First-principles data

We ran DFT-r2SCAN on substitutional B on the Be site in wurtzite BeO (q = +1) and found that its distance from B to O (the 3 nearest O) is 1.51 Å, its stretching force constant between B and O (the 3 nearest O) is 7.4 eV/Å², its distance from B to O (the 4th nearest O) is 1.51 Å and its stretching force constant between B and O (the 4th nearest O) is 7.0 eV/Å².
We ran r²SCAN-D4//ωB97X-D3(BJ) on the reactant complex of the gas-phase ligand exchange Ni(CH2CHCH2)Cp + AlH(CH3)2 → NiHCp + Al(CH2CHCH2)(CH3)2 (singlet) (remark: not checked against measurements) and found that its enthalpy at 298 K relative to the separated reactants is -82.1 kJ/mol.
When substitutional Ba on the Al site in α-Al2O3 (q = -1, Ba displaced from the lattice site after relaxation) is calculated with DFT-PBEsol, the on-site force constant of Ba (softest direction) is 14.2 eV/Å², the on-site force constant of Ba (intermediate direction) is 31.4 eV/Å² and the on-site force constant of Ba (stiffest direction) is 31.4 eV/Å².
We ran r²SCAN+rVV10 on an isolated slab with 5 metal-atom layers built from bulk non-polar Pbcn ZrO2 in the (101) orientation (Miller indices referred to a 5.0 × 5.6 × 5.2 Å cell, clean surface) (remark: not checked against measurements; the Pbcn crystal isn't quite a minimum; the film left that phase as it relaxed, and what it became depends on the search) and found that its effective coordination number in cation layer 1 (counted from the face with the higher vacuum level) is 5.6, its effective coordination number in cation layer 2 (counted from the face with the higher vacuum level) is 6.0, its effective coordination number in cation layer 3 (counted from the face with the higher vacuum level) is 6.3, its effective coordination number in cation layer 4 (counted from the face with the higher vacuum level) is 6.5 and its effective coordination number in cation layer 5 (counted from the face with the higher vacuum level) is 5.7.
When Ag5 cluster adsorbed on the bare WC(0001) surface with W termination (no reaction with the surface) is calculated with DFT-PBEsol (remark: the same calculation in r2SCAN+rVV10 missed its lab check), the energy of the heaped or upright form less the flat-lying form is 0.71 eV.
We ran HSE06 ΔSCF on r²SCAN geometries on an O atom (neighbours Ga at 1.85 Å (which has 4 O), In at 2.04 Å (5 O), In at 2.22 Å (5 O); 2.87 Å from the defect) at an O vacancy (charge +2; the missing O was bonded to 3 In; nearest metals In at 2.3 Å, In at 2.5 Å, In at 3.0 Å, In at 3.2 Å and In at 3.5 Å) in amorphous In-Ga-Zn oxide (In:Ga:Zn = 10:1:1) (remark: not checked against measurements; a learned potential made the glass; without the cell's charged background, about 0.2 eV higher per unit of positive charge) and found that its core-level O 1s binding-energy shift (relative to its element's mean in the defect-free film) is 0.67 eV.
When near-interface trivalent silicon (two Si back bonds, one O back bond), HfO2/SiO2 bilayer on Si(001) (0.6 Å into the Si from interface 1, the upper (001) face of Si against SiO2, total charge 0, reaction: Si-H + H2O → Si-OH + H2) is calculated with DFT-HSE06 (remark: one path at one site in one model; the products have a lower arrangement; not checked against measurements), the energy of the final state relative to the neutral passivated site alone and H2O in the gas is 0.39 eV.
We ran DFT-r2SCAN on an O atom (bonded to 2 Ga and 1 Zn; 3.54 Å from the defect) at an O vacancy holding one H (charge -1; as H on metal; the missing O was bonded to 1 In and 2 Zn; nearest metals Zn at 1.9 Å, In at 2.4 Å, Zn at 2.8 Å, Ga at 3.2 Å and Ga at 3.4 Å) in low-density a-InGaZnO4 model with ρ = 5.24 g·cm⁻³ (remark: not checked against measurements; a learned potential made the glass; metals trap two of the electrons, and in HSE06 such forms are almost never as stable as charge +1; without the cell's charged background, about 0.2 eV higher per unit of positive charge; with the core hole its sign may differ) and found that its initial-state O 1s binding-energy shift (relative to its element's mean in the defect-free film) is 0.98 eV and its initial-state O 1s binding-energy shift (relative to the same atom without the defect) is 0.53 eV.
We ran ωB97X-D3(BJ) on the homogeneous gas reaction in which WCl5 and Si2H6 swap ligands to yield WHCl4 and SiH3SiH2Cl and found that its W-H distance (new bond in the first product) is 1.68 Å, its W-H Mayer bond order (new bond in the first product) is 0.93, its Hirshfeld charge on the W in the first product is 0.49 e, its Si-Cl distance (new bond in the second product) is 2.06 Å, its Si-Cl Mayer bond order (new bond in the second product) is 1.11 and its Hirshfeld charge on the Si at the reaction site in the second product is 0.25 e.
When Ca5Au4 (space group P2_1/c, no. 14) (r2SCAN-optimized geometry with lattice parameters c < a < b) is calculated with LAK + Boltzmann transport with a constant relaxation time (remark: the same calculation in r2SCAN missed its lab check on Hall coefficients for a constant mean free path), the ordinary weak-field Hall coefficient at 295 K (negative if electron-like) (averaged over directions) is -3.15 ×10⁻¹⁰ m³/C.
When CeO2 (space group Fm-3m, no. 225) (cubic fluorite, shear plane (111), shear direction [11-2], all other σ_ij = 0) is calculated with DFT-PBEsol (remark: past the first instability in r2SCAN), the true shear stress (at 21% shear strain) is 14.7 GPa, the true shear stress (at 24.5% shear strain) is 16.1 GPa, the true shear stress (at 28% shear strain) is 16.8 GPa and the true shear stress (at 31.5% shear strain) is 16.2 GPa.
When a Zn atom (bonded to 5 O; 3.81 Å from the defect) at an O vacancy holding two H (charge 0; as two H on metals; the missing O was bonded to 1 Ga and 2 Zn; nearest metals Zn at 1.8 Å, Zn at 1.9 Å, Ga at 2.4 Å, Zn at 3.3 Å and Ga at 3.3 Å) in amorphous In-Ga-Zn oxide (In:Ga:Zn = 1:1:4) is calculated with HSE06 on r²SCAN geometries (remark: such values missed their lab check; a learned potential made the glass; the sign means little, as η is near 1), the quadrupole coupling C_Q of ⁶⁷Zn is -16.4 MHz.
We ran B2GP-PLYP-D3(BJ)//ωB97X-D3(BJ) on gaseous FeH(CO)2 (name: dicarbonylhydridoiron) (remark: not checked against measurements; a ground state's spin is unsure; spin-contaminated; a structure keeps a stray imaginary mode) and found that its adiabatic ionization energy is 7.17 eV.
We ran scalar-relativistic CCSD(T) on a two-atom system of uncharged Mo and Xe in free space (lowest-energy state found, with respect to the isolated atoms) (remark: not checked against measurements) and found that its interaction energy (2.6 Å apart) is 0.769 eV, its interaction energy (2.8 Å apart) is 0.362 eV, its interaction energy (3 Å apart) is 0.164 eV, its interaction energy (3.25 Å apart) is 0.048 eV and its interaction energy (3.5 Å apart) is -0.002 eV.
When the reaction Si-Si + HF → Si-F + H-Si of one molecule with one Si-Si bond in a-SiC:H with 42 at.% H (modeled as Si40C44H60) (at one 2.4 Å bond picked for a low transition state, with the attacked Si bonded to 3 C and 1 Si, and the leaving Si to 3 C and 1 Si at angles of 96°, 101° and 118° to the bond, with the molecule beside it, before it reacts) is calculated with r²SCAN+rVV10 (remark: the glass is a bond-switching model), the Bader charge of the attacked Si is 2.09 e, the Bader charge of the leaving Si is 2.03 e, the Bader charge of the molecule's F is -0.78 e and the Bader charge of the transferred H is 0.72 e.
When P on Si's site in MoSi2 (space group I4/mmm) is calculated with RPBE (remark: not checked against measurements), the formation energy relative to that of P's most stable site (extreme Mo-rich limit, where a native defect costs no energy) is 0.00 eV, the formation energy relative to that of P's most stable site (extreme Si-rich limit, where a native defect costs no energy) is 0.00 eV and the formation energy relative to that of P's most stable site (chemical potentials midway between their two extremes) is 0.00 eV.
When the gas-phase reaction As(tBu)Cl2 → AsCl2 + tBu is calculated with a collision-limit estimate on ωB97M-V//PBE0-D3(BJ) (remark: not checked against measurements), the log10 of an upper bound on the high-pressure rate constant in s⁻¹ (200 °C) is -6.2, the log10 of an upper bound on the high-pressure rate constant in s⁻¹ (300 °C) is -1.7 and the log10 of an upper bound on the high-pressure rate constant in s⁻¹ (400 °C) is 1.5.
When the gas-phase electron-impact dissociative ionization TaH4 + e⁻ → H⁺ + TaH3 + 2e⁻ is calculated with PBE0-D3(BJ)//ωB97X-D3(BJ) (remark: not checked against measurements), the thermochemical threshold energy at 0 K is 16.54 eV.
When Sr-site co-doped Ruddlesden-Popper Sr3Ti2O7 (1 La + 1 Na per 2-formula-unit cell) (lowest arrangement found, stress-free, space group P1, the ideal Ruddlesden-Popper cell's axes a ≤ b) is calculated with DFT (LDA) (remark: not checked against measurements), the lattice constant a is 3.825 Å, the lattice constant b is 3.826 Å, the lattice constant c is 20.109 Å, the volume per formula unit is 147.16 Å³, the mean bond angle at the anions that join octahedra is 167.5 degrees and the largest deviation of a cell angle from 90° is 0.1 degrees.
When gaseous SnH2Cl2⁺ (doublet, cation of: dichlorodihydridotin) is calculated with ωB97X-D3(BJ), the Hirshfeld charge on the Sn atom is 0.74 e, the Hirshfeld charge on each H atom is 0.02 e, the Hirshfeld charge on each Cl atom is 0.11 e, the Hirshfeld spin population on the Sn atom is 0.00, the Hirshfeld spin population on each H atom is 0.00 and the Hirshfeld spin population on each Cl atom is 0.50.
When an O atom (bonded to 1 Si at 1.67 Å and 2 In at 2.09 to 2.19 Å; 2.9 Å from the defect's centre; 1.2 Å into the amorphous InGaZnO4 from the interface) at an O vacancy with added F (charge +1; 1.3 Å into the amorphous InGaZnO4 from the interface) in a stack of amorphous SiO2 on amorphous InGaZnO4 is calculated with PBEsol ΔSCF on HSE06 geometries (remark: atoms' shifts narrowly missed their lab check; one small model of the interface; includes a wider rearrangement of the stack), the core-level O 1s binding-energy shift (relative to the same atom without the defect) is 0.84 eV, the initial-state part of the O 1s shift (relative to the same atom without the defect) is 0.82 eV and the final-state (screening) part of the O 1s shift (relative to the same atom without the defect) is 0.02 eV.
We ran PBE0-D3(BJ)//ωB97X-D3(BJ) on the ion-pair dissociation channel e⁻ + InOCl → InO⁺ + Cl⁻ + e⁻ (gas phase, cation as loosely bound fragments) (remark: not checked against measurements) and found that its thermochemical threshold energy at 0 K is 8.50 eV.
When Hf(NO3)4 adsorbed on a full inhibitor layer of bis(dimethylamino)dimethylsilane (bound by SiMe2(NMe2)2 → SiC4H12N* + C2H6N*; 1.3 per nm²) on bare W(110) (1.48 nm² cell) is calculated with transition-state theory on r²SCAN+rVV10 (remark: not checked against measurements; the adsorbed precursor is ionized, so this holds only at about one per cell; with estimated vibrations), the Arrhenius activation energy of molecular desorption (250 °C) is 0.85 eV, the log10 of the prefactor of molecular desorption in s⁻¹ (250 °C) is 17.7, the log10 of the rate constant of molecular desorption in s⁻¹ (150 °C) is 7.5, the log10 of the rate constant of molecular desorption in s⁻¹ (250 °C) is 9.5 and the log10 of the rate constant of molecular desorption in s⁻¹ (350 °C) is 10.8.
We ran rev-vdW-DF2 on the band of the O-H stretch of hydrogen-bonded OH bonded to three La (one mode per cell) on hydroxylated (0001) face of La2O3 in the hexagonal phase with an areal density of 10.0 OH per nm² (cell area 1.2 nm²) (remark: such values missed their lab check in r2SCAN+rVV10; one of several forms of this termination) and found that its harmonic wavenumber is 2946 cm-1.
When substitutional Ga on the In site in bixbyite In2O3 (indium site of S6 point symmetry, charge q = +2, scattering from mobile carriers omitted, [defect] = 1 × 10²⁶ m⁻³) is calculated with r²SCAN + T-matrix and Boltzmann transport (remark: this method missed its lab check on dopants that give free carriers; the defect's scattering is probably a little low; rough, as an atom is too loosely held to be harmonic), the lattice thermal conductivity at 300 K (free paths limited by boundaries to 20 nm) is 3.07 W/(m K), the lattice thermal conductivity at 300 K (free paths limited by boundaries to 100 nm) is 4.50 W/(m K) and the lattice thermal conductivity at 300 K (free paths limited by boundaries to 1000 nm) is 7.06 W/(m K).
When the reaction H2(g) → H* + H* (dissociative adsorption) at two atoms of one trimer (bare As and bare As) on clean GaAs(111)B-2×2 (1.66 nm² cell) is calculated with transition-state theory on rev-vdW-DF2//r²SCAN+rVV10 (remark: r2SCAN+rVV10 missed its lab check on barriers), the log10 of the rate of crossing the barrier in s⁻¹ (from the gas at 1 Torr, per free site, 400 °C) is -9.9, the log10 of the rate of crossing the barrier in s⁻¹ (from the gas at 1 Torr, per free site, 550 °C) is -7.2 and the log10 of the rate of crossing the barrier in s⁻¹ (from the gas at 1 Torr, per free site, 700 °C) is -5.4.
We ran LDA on r²SCAN+rVV10 geometries on a shorted capacitor of wurtzite Al0.67Sc0.33N (0001) between Al(111) electrodes (8 cation planes thick, ordered alloy with zigzag chains of the rarer cation, fcc Al strained to fit the film, abrupt single-domain model, with 1 N added for each outermost cation at its top interface, polarized away from the top interface) (remark: not checked against measurements; an electrode reconstructed; an electrode reconstructed in the reference capacitor) and found that its shift of the top interface's electron barrier from the stoichiometric interface's is 0.44 eV.
When Si–O bond cleavage in Si(OH)3-OSiH3 (a cluster model of SiO2) by aqueous F⁻ in the presence of NH4⁺ (associative route in 1 M pre-associated etchant with 3 extra explicit solvent waters) is calculated with PBE0-D3(BJ)/SMD//B3LYP-D4 (remark: this method missed its lab check), the Gibbs energy of the reactant complex relative to the separated reactants (25 °C) is 3.0 kJ/mol, the Gibbs energy of the first transition state relative to the separated reactants (Si-F forms, 25 °C) is 41.4 kJ/mol, the Gibbs energy of the intermediate relative to the separated reactants (adduct, 25 °C) is 21.6 kJ/mol, the Gibbs energy of the second transition state relative to the separated reactants (Si-O breaks, 25 °C) is 60.4 kJ/mol and the Gibbs energy of the product complex relative to the separated reactants (25 °C) is 19.7 kJ/mol.
When the gas-phase DEA reaction WF4Cl2 + e⁻ → WF4Cl + Cl⁻ is calculated with PBE0-D3(BJ)//ωB97X-D3(BJ) (remark: not checked against measurements), the thermochemical threshold energy at 0 K is -0.56 eV.
When F on O's site next to Sn on Hf's site in monoclinic HfO2 (space group P21/c) (charge -1, on the O site with 3 Hf at 2.04 to 2.14 Å, atom: F with 2 Hf at 2.05 to 2.19 Å, 1 Sn at 2.38 Å and 2 O at 2.41 to 2.64 Å, part of the defect) is calculated with DFT-r2SCAN, the Bader charge of F (ground state) is -0.79 e.
When wurtzite GaN with La on 25% of the cation sites (stress-free, one quasi-random Ga36La12N48 cell) is calculated with DFT-PBEsol (remark: the same calculation in HSE06 missed its lab check), the calculated band gap (counting any defect levels) is 1.17 eV.
When Zr3Pd4 (space group R-3) (r2SCAN structure) is calculated with r²SCAN + Boltzmann transport with a constant relaxation time (remark: this method missed its lab check on Hall coefficients for a constant mean free path; a component's sign depends on the scattering that is assumed), the ordinary weak-field Hall coefficient at 295 K (negative if electron-like) (field along a) is 3.05 ×10⁻¹⁰ m³/C, the ordinary weak-field Hall coefficient at 295 K (negative if electron-like) (field along c) is -2.23 ×10⁻¹⁰ m³/C and the ordinary weak-field Hall coefficient at 295 K (negative if electron-like) (averaged over directions) is 1.29 ×10⁻¹⁰ m³/C.